{"compound": "Cs₂SrHgCl₆", "space_group": "Fm3̄m, cubic", "method": "r2SCAN+rVV10", "frequency of the uppermost Cl NQR line [MHz]": 8.31}